Calculated properties

When tetragonal rubidium beryllium arsenide (RbBe4As3) (P4/mmm, tetragonal) is calculated with PBEsol, the direction-averaged hole mass m_h (harmonic mean) is 0.247 m_e, the Hill-averaged shear modulus G_H is 34.14 GPa, the modulus of elasticity (Hill average) is 82.96 GPa, the elastic stiffness constant C11 is 137.9 GPa and the elastic stiffness constant C12 is 6.61 GPa.